Computed values

Calculations on Ca₂TiCrO₆ (P4/mmm, tetragonal) with PET-OMat-S (machine-learned potential) yield a bulk elastic modulus of 173 GPa.
With PET-OMAD-S+D3(BJ) (machine-learned potential), we obtain for InGaNAs (P3m1, trigonal) a bulk elastic modulus of 92 GPa.
With LDA, we obtain for rocksalt TiN a bulk elastic modulus of 325 GPa. Experimentally, TiN (Fm-3m) has a bulk modulus of 318 GPa (rock-salt).
With SevenNet-0 (machine-learned potential), we obtain for Al₂AsSb (R3m, rhombohedral) a bulk elastic modulus of 55 GPa.
With SevenNet-l3i5 (machine-learned potential), we obtain for Pb₂CrReO₆ (Fm3̄m, cubic) a bulk elastic modulus of 134 GPa.
Calculations on Ti₆CN₅ (C2/m, monoclinic) with PET-OMAD-S (machine-learned potential) yield a bulk elastic modulus of 283 GPa.
With GFN1-xTB (tight binding), we obtain for In2PAs (R-3m) a bulk elastic modulus of 96 GPa.
Calculations on RbCsPtI₆ (F4̄3m, cubic) with PET-OMat-S (machine-learned potential) yield a bulk elastic modulus of 9 GPa.
With EAM (force field), we obtain for Ti₄Cu₅Ni (P4/mmm, tetragonal) a bulk elastic modulus of 115 GPa.
Calculations on wurtzite ZnO with PBE+D3(BJ) yield a bulk elastic modulus of 138 GPa. As measured, it has a bulk modulus of 143.5 GPa (hexagonal, single crystal, 293 K, Reuss value from single-crystal elastic constants).
With MACE-MPA-0 (machine-learned potential), we obtain for HfTiSi₂O₈ (I4̄m2, tetragonal) a bulk elastic modulus of 212 GPa.
With EAM (force field), we obtain for Ta2W2Mo3 (C2/m) a bulk elastic modulus of 255 GPa.